Calculated properties

Within r2SCAN, Ni5AgZn6 (Cmmm) is found to have an interband part of Im ε(ω) at a photon energy of 0.5 eV of 24, an interband part of Im ε(ω) at a photon energy of 0.75 eV of 22, an interband part of Im ε(ω) at a photon energy of 1 eV of 20, an interband part of Im ε(ω) at a photon energy of 1.25 eV of 19, an interband part of Im ε(ω) at a photon energy of 1.5 eV of 18 and an interband part of Im ε(ω) at a photon energy of 2 eV of 12. DyTbCs₂S₄ (P3̄m1, #164) was studied in r2SCAN+rVV10 shifted to the HSE06 gap, where its refractive index at 589 nm (E ⊥ c) equals 2.30 and its refractive index nc at 589 nm equals 2.23. Within r2SCAN+rVV10, RbInBr3 (P-3) is found to have a ΔEf of -1.40 eV atom⁻¹. Within r2SCAN, TaSnScO₆ (P4₂nm, #102) is found to have an electron effective mass mn* (density of states) of 1.2 m_e, a CB effective density of states at 300 K of 3.2e+19 cm⁻³, an energy separation to the next conduction band of 1.03 eV, a hole effective mass mp* of 1.9 m_e, a hole DOS effective mass of 1.9 m_e and a valence-band effective DOS at 300 K of 6.4e+19 cm⁻³.